Computed values

NbTaTiN3 (C2/m, no. 12) by PET-MAD-S 1.6 (machine-learned potential) => frequency of the highest optical mode at Γ in the computed cell 594.0 cm-1, energy relative to the Imm2 ordering -0.935 meV atom⁻¹
BaSrZrSnO6 (P4/nmm) by PBEsol => frequency of the highest optical mode at Γ in the computed cell 803.4 cm-1, energy relative to the F-43m ordering -3.155 meV atom⁻¹
ordered MgBr0.5Cl1.5 (C2/m, no. 12) by PBE+D3(BJ) => frequency of the highest optical mode at Γ in the computed cell 345.5 cm-1, energy relative to the Cm ordering 0.005 meV atom⁻¹